{"formula": "amorphous InGaZnO4", "case": "24 In atoms, melt-quench model no. 6, without defects", "xc": "LAK on r2SCAN geometries", "remark": "such values missed their lab check, which had only other elements; a learned potential made the glass", "average magnitude of the ¹¹⁵In quadrupole coupling constant C_Q over all In atoms [MHz]": 189, "mean absolute ¹¹⁵In quadrupolar coupling constant C_Q over the 7 sites coordinated by 5 O atoms [MHz]": 210, "mean absolute ¹¹⁵In quadrupolar coupling constant C_Q over the 16 sites coordinated by 6 O atoms [MHz]": 174}